At the r2SCAN+rVV10 level, a surface Ta atom (bonded to 9 Ta, and to N of the adsorbate; 0.1 Å above the adsorbate-free surface's top heavy atom) beside reacted NO (split into N (on Ta) and O (on Ta)) on clean Ta(110) surface (coverage 0.81 per nm²) (remark: other products may be lower) shows a shortest bond length Ta-Ta of 2.72 Å, a longest bond length Ta-Ta of 3.29 Å and a bond length Ta-N (to the adsorbate) of 2.01 Å.